amorphous SiO₂ with a surface OH density of 4.1 nm⁻², band of the N-C stretch of CH3 bonded to N (mixed with the N-C stretch of CH2 bonded to C and N; C-C stretch of CH3 bonded to C; the 2nd highest in wavenumber of 3 such; 2 modes per cell) at the reacting site after the step O-H* + Hf(NEtMe)4 → O-Hf(NEtMe)3* + HNEtMe, 1.5 nm² surface cell; r²SCAN+rVV10 (remark: one small patch, and a learned potential made the glass; the product may have lower forms); mean bond length ⟨r⟩ of the stretching bonds 1.459 Å; Cartesian IFC between the bonded atoms in the bond direction 19.3 eV/Å²; share of the assigned vibration in the band 36 %